First-principles data

optB88-vdW//rev-vdW-DF2 gives the reaction (Cp)* + O* → cyclo[CCHCHCHCH]* + OH* on Ru(10-11) (remark: the same calculation in rev-vdW-DF2 missed its lab check) an activation energy relative to the separately adsorbed reactants of 1.45 eV.

rev-vdW-DF2 gives *MoBr2 + *H → *MoBr + *HBr on Mo(110) (remark: this method missed its lab check; probably too high; only an estimate, as no saddle converged; the top lies below the separated reactants or products) an activation energy relative to the separately adsorbed reactants of 2.23 eV.

RPBE//rev-vdW-DF2 predicts that *Ir(CH2CHCH2)(CO)3 + *O → *Ir(CH2CHCH2)(CO)2 + *CO2 on Ir(111) (remark: a bond is so stretched that an adsorbate may be little more than its pieces; a ligand is bound by another atom than usual; a lower path, on which other bonds change too, may exist; only an estimate, as no saddle converged; further bonds break past the saddle) has an activation energy relative to the separately adsorbed reactants of 1.12 eV.

r²SCAN+rVV10//rev-vdW-DF2 gives the reaction CH3NC(CH3)NCH2* + O* → CH3NC(CH3)NCH* + OH* on Rh(111) (remark: the same calculation in rev-vdW-DF2 missed its lab check; the slab's lower magnetic state isn't used) an activation energy relative to the separately adsorbed reactants of 1.54 eV.